First-principles data

## beryllium silicon nitride (BeSiN$_{2}$) (space group Pca2$_{1}$)
r2SCAN meta-GGA results
interband spacing to the next-higher band at the electron band edge: 0.67 eV
minimum VB1–VB2 splitting over states near the VBM: 0.19 eV
lowest hole effective mass in any crystal direction: 0.64 m0
highest hole effective mass in any crystal direction: 7.63 m0
magnitude of the exchange splitting of the valence band edge: 0.00 eV
VB1–VB2 splitting at the VBM: 0.66 eV

## burnt lime (CaO) (space group P6$_{3}$/mmc)
r2SCAN meta-GGA results
interband spacing to the next-higher band at the electron band edge: 0.95 eV
minimum VB1–VB2 splitting over states near the VBM: 0.00 eV
lowest hole effective mass in any crystal direction: 1.61 m0
highest hole effective mass in any crystal direction: 1.69 m0
magnitude of the exchange splitting of the valence band edge: 0.00 eV
VB1–VB2 splitting at the VBM: 0.00 eV

## As3 Ge2 Li1 O12 (space group R$\bar{3}$c)
r²SCAN+rVV10 results
interband spacing to the next-higher band at the electron band edge: 1.75 eV
minimum VB1–VB2 splitting over states near the VBM: 0.11 eV
lowest hole effective mass in any crystal direction: 1.56 m0
highest hole effective mass in any crystal direction: 5.56 m0
magnitude of the exchange splitting of the valence band edge: 0.00 eV
VB1–VB2 splitting at the VBM: 0.40 eV

## ZnBe4S5 (space group P21)
r2SCAN meta-GGA results
interband spacing to the next-higher band at the electron band edge: 0.27 eV
minimum VB1–VB2 splitting over states near the VBM: 0.00 eV
lowest hole effective mass in any crystal direction: 0.89 m0
highest hole effective mass in any crystal direction: 1.47 m0
magnitude of the exchange splitting of the valence band edge: 0.00 eV
VB1–VB2 splitting at the VBM: 0.00 eV

## Ag3 F6 In1 (space group R$\bar{3}$)
r²SCAN+rVV10 results
interband spacing to the next-higher band at the electron band edge: 2.64 eV
minimum VB1–VB2 splitting over states near the VBM: 0.00 eV
lowest hole effective mass in any crystal direction: 16.35 m0
highest hole effective mass in any crystal direction: 34.85 m0
magnitude of the exchange splitting of the valence band edge: 0.00 eV
VB1–VB2 splitting at the VBM: 0.06 eV

## TlGa2(BO3)3 (space group C2/c)
r²SCAN+rVV10 results
interband spacing to the next-higher band at the electron band edge: 0.87 eV
minimum VB1–VB2 splitting over states near the VBM: 0.00 eV
lowest hole effective mass in any crystal direction: 1.96 m0
highest hole effective mass in any crystal direction: 13.37 m0
magnitude of the exchange splitting of the valence band edge: 0.00 eV
VB1–VB2 splitting at the VBM: 0.06 eV

## rhombohedral barium hexafluorostannate (BaSnF6) (space group R-3)
r²SCAN+rVV10 results
interband spacing to the next-higher band at the electron band edge: 4.46 eV
minimum VB1–VB2 splitting over states near the VBM: 0.00 eV
lowest hole effective mass in any crystal direction: 9.06 m0
highest hole effective mass in any crystal direction: 27.53 m0
magnitude of the exchange splitting of the valence band edge: 0.00 eV
VB1–VB2 splitting at the VBM: 0.11 eV

## B4 O12 Sc3 Tl1 (space group R32)
r²SCAN+rVV10 results
interband spacing to the next-higher band at the electron band edge: 3.78 eV
minimum VB1–VB2 splitting over states near the VBM: 0.13 eV
lowest hole effective mass in any crystal direction: 4.95 m0
highest hole effective mass in any crystal direction: 7.03 m0
magnitude of the exchange splitting of the valence band edge: 0.00 eV
VB1–VB2 splitting at the VBM: 0.22 eV

## Al5 Cu2 Li3 S10 (space group I$\bar{4}$2d)
r2SCAN meta-GGA results
interband spacing to the next-higher band at the electron band edge: 0.29 eV
minimum VB1–VB2 splitting over states near the VBM: 0.00 eV
lowest hole effective mass in any crystal direction: 4.08 m0
magnitude of the exchange splitting of the valence band edge: 0.00 eV
VB1–VB2 splitting at the VBM: 0.07 eV

## Ac6 O12 W1 (space group R$\bar{3}$)
r²SCAN+rVV10 results
interband spacing to the next-higher band at the electron band edge: 0.20 eV
minimum VB1–VB2 splitting over states near the VBM: 0.00 eV
lowest hole effective mass in any crystal direction: 4.83 m0
highest hole effective mass in any crystal direction: 9.38 m0
magnitude of the exchange splitting of the valence band edge: 0.00 eV
VB1–VB2 splitting at the VBM: 0.13 eV

## As1 Ge1 O7 Sb1 (space group P$\bar{1}$)
r²SCAN+rVV10 results
interband spacing to the next-higher band at the electron band edge: 2.59 eV
minimum VB1–VB2 splitting over states near the VBM: 0.19 eV
lowest hole effective mass in any crystal direction: 17.13 m0
magnitude of the exchange splitting of the valence band edge: 0.00 eV
VB1–VB2 splitting at the VBM: 0.38 eV

## chalcopyrite CuAlS2 (space group I-42d)
r2SCAN meta-GGA results
interband spacing to the next-higher band at the electron band edge: 0.03 eV
minimum VB1–VB2 splitting over states near the VBM: 0.09 eV
lowest hole effective mass in any crystal direction: 1.14 m0
highest hole effective mass in any crystal direction: 1.85 m0
magnitude of the exchange splitting of the valence band edge: 0.00 eV
VB1–VB2 splitting at the VBM: 0.17 eV
experiment: hole mass 1.1 m_e (single crystal, heavy holes, topmost valence band V1, from exciton translation mass 1.0-1.3, exciton reflectivity analysis)

## silicon dicarbide (SiC$_{2}$) (space group Pna2$_{1}$)
r2SCAN meta-GGA results
interband spacing to the next-higher band at the electron band edge: 0.73 eV
minimum VB1–VB2 splitting over states near the VBM: 0.89 eV
lowest hole effective mass in any crystal direction: 0.34 m0
highest hole effective mass in any crystal direction: 0.84 m0
magnitude of the exchange splitting of the valence band edge: 0.00 eV
VB1–VB2 splitting at the VBM: 1.16 eV

## CsTbBr4 (space group P-1)
r²SCAN+rVV10 results
interband spacing to the next-higher band at the electron band edge: 0.48 eV
minimum VB1–VB2 splitting over states near the VBM: 0.00 eV
lowest hole effective mass in any crystal direction: 1.62 m0
highest hole effective mass in any crystal direction: 15.81 m0
magnitude of the exchange splitting of the valence band edge: 0.00 eV
VB1–VB2 splitting at the VBM: 0.11 eV

## Ag1 Cs2 F6 Sc1 (space group Fm$\bar{3}$m)
r²SCAN+rVV10 results
interband spacing to the next-higher band at the electron band edge: 1.11 eV
minimum VB1–VB2 splitting over states near the VBM: 0.00 eV
lowest hole effective mass in any crystal direction: 4.41 m0
highest hole effective mass in any crystal direction: 4.41 m0
magnitude of the exchange splitting of the valence band edge: 0.00 eV
VB1–VB2 splitting at the VBM: 0.00 eV

## Ga3Al2O6(AsO4) (space group R-3)
r²SCAN+rVV10 results
interband spacing to the next-higher band at the electron band edge: 0.97 eV
minimum VB1–VB2 splitting over states near the VBM: 0.46 eV
lowest hole effective mass in any crystal direction: 4.07 m0
magnitude of the exchange splitting of the valence band edge: 0.00 eV
VB1–VB2 splitting at the VBM: 0.87 eV

## Ga2 O5 Si1 (space group Pnnm)
r2SCAN meta-GGA results
interband spacing to the next-higher band at the electron band edge: 2.58 eV
minimum VB1–VB2 splitting over states near the VBM: 0.00 eV
lowest hole effective mass in any crystal direction: 3.45 m0
highest hole effective mass in any crystal direction: 15.69 m0
magnitude of the exchange splitting of the valence band edge: 0.00 eV
VB1–VB2 splitting at the VBM: 0.06 eV

## Ge(SeO4)2 (space group P-3)
r²SCAN+rVV10 results
interband spacing to the next-higher band at the electron band edge: 1.90 eV
minimum VB1–VB2 splitting over states near the VBM: 0.33 eV
lowest hole effective mass in any crystal direction: 4.40 m0
highest hole effective mass in any crystal direction: 5.95 m0
magnitude of the exchange splitting of the valence band edge: 0.00 eV
VB1–VB2 splitting at the VBM: 0.72 eV

## Al3 Be2 Li3 S10 Zn2 (space group I$\bar{4}$2d)
r2SCAN meta-GGA results
interband spacing to the next-higher band at the electron band edge: 0.29 eV
minimum VB1–VB2 splitting over states near the VBM: 0.00 eV
lowest hole effective mass in any crystal direction: 1.40 m0
highest hole effective mass in any crystal direction: 1.42 m0
magnitude of the exchange splitting of the valence band edge: 0.00 eV
VB1–VB2 splitting at the VBM: 0.08 eV

## Al1 Li1 S4 Zn2 (space group Pc)
r2SCAN meta-GGA results
interband spacing to the next-higher band at the electron band edge: 0.67 eV
minimum VB1–VB2 splitting over states near the VBM: 0.01 eV
lowest hole effective mass in any crystal direction: 0.67 m0
highest hole effective mass in any crystal direction: 2.37 m0
magnitude of the exchange splitting of the valence band edge: 0.00 eV
VB1–VB2 splitting at the VBM: 0.09 eV

## B1 baria
r2SCAN meta-GGA results
interband spacing to the next-higher band at the electron band edge: 4.23 eV
minimum VB1–VB2 splitting over states near the VBM: 0.14 eV
lowest hole effective mass in any crystal direction: 1.05 m0
highest hole effective mass in any crystal direction: 1.05 m0
magnitude of the exchange splitting of the valence band edge: 0.00 eV
VB1–VB2 splitting at the VBM: 0.23 eV

## HgCl2 (space group P42/mnm)
r²SCAN+rVV10 results
interband spacing to the next-higher band at the electron band edge: 1.62 eV
minimum VB1–VB2 splitting over states near the VBM: 0.00 eV
lowest hole effective mass in any crystal direction: 0.67 m0
highest hole effective mass in any crystal direction: 1.22 m0
magnitude of the exchange splitting of the valence band edge: 0.00 eV
VB1–VB2 splitting at the VBM: 0.00 eV

## pyrochlore Y2Ge2O7 (space group Fd-3m)
r2SCAN meta-GGA results
interband spacing to the next-higher band at the electron band edge: 1.54 eV
minimum VB1–VB2 splitting over states near the VBM: 0.00 eV
lowest hole effective mass in any crystal direction: 2.58 m0
highest hole effective mass in any crystal direction: 2.58 m0
magnitude of the exchange splitting of the valence band edge: 0.00 eV
VB1–VB2 splitting at the VBM: 0.17 eV

## Ba1 I1 Li1 Te1 (space group P$\bar{3}$m1)
r²SCAN+rVV10 results
interband spacing to the next-higher band at the electron band edge: 0.18 eV
minimum VB1–VB2 splitting over states near the VBM: 0.00 eV
lowest hole effective mass in any crystal direction: 1.40 m0
highest hole effective mass in any crystal direction: 16.36 m0
magnitude of the exchange splitting of the valence band edge: 0.00 eV
VB1–VB2 splitting at the VBM: 0.00 eV